r²SCAN+D3(BJ) gives Ta<sub>2</sub>HfS<sub>2</sub>Se<sub>4</sub> (P3m1, no. 156) (P = 3 GPa) a change in volume of -6.152 %.

hybrid DFT (HSE06) gives the sodium copper cadmium sulfide NaCuCdS<sub>2</sub> (P3m1, no. 156) (P = 4.5 GPa) a change in volume of -7.954 %.

DFT (r2SCAN) gives Ag3Zn2F7 (I4/mmm) (at 8 GPa) a change in volume of -7.404 %.

HSE06+D3 predicts that HfTi2SnS8 (P3m1) (at 3 GPa) has a change in volume of -8.552 %.

r²SCAN+D3(BJ) gives the molybdenum rhenium sulfide MoReS<sub>4</sub> (P-3m1, no. 164) (P = 0.5 GPa) a change in volume of -1.052 %.

HSE06+D3 gives SiHBr<sub>3</sub> (P6<sub>3</sub>, no. 173) (P = 4 GPa) a change in volume of -29.05 %.

DFT (r2SCAN) gives Ga6AlAsSb6 (R3m) (at 1 GPa) a change in volume of -1.714 %.

DFT (r2SCAN) predicts that the tin germanide SnGe<sub>5</sub> (Cm, no. 8) (P = 0.5 GPa) (remark: doubtful: the cell may not be fully relaxed) has a change in volume of -0.972 %.

DFT (r2SCAN) predicts that GeSb<sub>2</sub>Se<sub>2</sub>Te<sub>2</sub> (R-3m, no. 166) (P = 0.5 GPa) has a change in volume of -0.904 %.

DFT (r2SCAN) gives YAg<sub>2</sub>Ga<sub>2</sub> intermetallic (I4/mmm, no. 139) (P = 10 GPa) a change in volume of -8.443 %.

r²SCAN+D3(BJ) predicts that I (I4/mmm) (at 6 GPa) has a change in volume of -17.97 %.

DFT (r2SCAN) gives Ge<sub>2</sub>Si<sub>3</sub>C<sub>2</sub> (R3m, no. 160) (P = 4.5 GPa) a change in volume of -3.557 %.

DFT (r2SCAN) predicts that the bismuth telluride Bi<sub>8</sub>Te<sub>3</sub> (R-3m, no. 166) (P = 8 GPa) has a change in volume of -14.84 %.

HSE06+D3 predicts that the hafnium tin platinum selenide HfSnPtSe<sub>6</sub> (R3, no. 146) (P = 2 GPa) has a change in volume of -7.313 %.

DFT (r2SCAN) gives In<sub>5</sub>Ga<sub>2</sub>As<sub>2</sub>Sb<sub>5</sub> (R3m, no. 160) (P = 2 GPa) a change in volume of -3.666 %.

HSE06+D3 gives hcp Ar (P63/mmc) (at 2 GPa) a change in volume of -27.24 %.